Relaxed structures from a DFT study of the aqueous cleavage of the In-O bond of In(OH)2(H2O)-OSn(OH)3 (a cluster model of an oxide of In, Ga, Zn or Sn, such as IGZO or ITO) by OH⁻; 3 further explicit waters, hydrolysis

They can include metastable forms and fragments. Learned potentials proposed many of the starting structures.

The products' complex (14 H, 1 In, 11 O and 1 Sn atoms, charge -1, singlet), relaxed in B3LYP-D4 in a continuum of water:
27
pbc="F F F"
O -2.994 -2.185 -0.156
Sn -0.98 -2.01 0.232
O -0.589 -3.385 -1.247
O 1.067 -1.744 0.416
O -0.965 -0.421 -1.357
In 1.363 2.267 -0.19
O 0.543 3.988 -1.083
O -1.276 -0.336 1.44
O -0.951 -3.294 1.84
O 2.008 0.526 1.123
O -0.421 2.023 1.102
O 3.097 3.147 0.533
O 1.187 0.866 -1.752
H -1.174 2.541 0.775
H -1.419 -3.734 -1.604
H 1.535 -2.09 -0.359
H -0.268 3.747 -1.554
H 3.146 4.056 0.201
H -1.245 -0.782 -2.213
H 1.642 -0.384 0.824
H -0.76 1.05 1.227
H -3.485 -1.532 0.366
H -1.853 -3.592 2.035
H 2.973 0.439 1.148
H -0.072 0.085 -1.53
H 1.086 1.338 -2.592
H -1.195 -0.583 2.374

The reactants' complex (14 H, 1 In, 11 O and 1 Sn atoms, charge -1, singlet), relaxed in B3LYP-D4 in a continuum of water:
27
pbc="F F F"
O -1.336 -0.028 1.994
Sn -1.579 1.265 0.365
O 0.241 2.142 0.918
O -1.723 2.467 -1.316
O -0.425 -0.139 -0.789
In 1.315 -1.386 -0.37
O 0.45 -3.106 -1.216
O -2.577 2.675 1.498
O 0.55 -1.712 1.739
O -3.275 0.181 -0.114
O 3.237 -2.158 -0.061
O 2.162 0.536 0.461
O 2.023 -0.534 -2.45
H -0.226 -1.048 1.892
H 0.38 2.957 0.412
H -1.208 2.076 -2.037
H -0.501 -2.965 -1.336
H 1.414 1.214 0.67
H -1.033 -0.636 -1.359
H -1.263 0.476 2.818
H -3.676 0.562 -0.91
H 3.242 -3.095 -0.305
H 0.175 -2.6 1.847
H 1.549 0.282 -2.681
H 2.644 0.393 1.29
H 2.965 -0.294 -2.457
H -3.525 2.477 1.499
